Calculated properties

At the r²SCAN+rVV10 level, (001)-oriented polar orthorhombic HfO₂ (space group Pca2_1) between short-circuited (110)-oriented tungsten electrodes (8 cation planes thick, bcc W strained to fit the film, abrupt single-domain model, polarization counted from cubic fluorite, polarized from bottom to top, with one O moved from the film's outermost layer into the electrode at the top interface, one per 79 Å², neutral cell) (remark: not checked against measurements) shows a relaxed vacancy–W nearest-neighbor distance of 2.07 angstrom, a relaxed vacancy–O nearest-neighbor distance of 2.17 angstrom, a relaxed vacancy–Hf nearest-neighbor distance of 2.04 angstrom and a post-relaxation distance between the moved O and the closest W of 1.96 angstrom.